Simulation summary

Within DFT (PBE), the (11-20) surface of Sn2CGe [P3m1] (5.9 Å film) is found to have a surface energy of 0.3 J m⁻².
The (112̄0) surface plane of Cd3 Se2 Te1 [#156] (film 9.0 angstroms in thickness) was studied in DFT (PBE), where its surface energy equals 0.2 J m⁻².
Within DFT (PBE), the (112̄0) surface plane of ordered Hg₀.₅Zn₀.₅S₀.₅Se₀.₅ [#160] (film 6.1 angstroms in thickness) (remark: doubtful: it includes the strain energy of another functional's geometry) is found to have a surface energy of 0.2 J m⁻².
The (1 0 0) surface plane of B3 N1 P2 [#44] (film 9.0 angstroms in thickness) was studied in DFT (PBEsol), where its surface energy equals 1.3 J m⁻².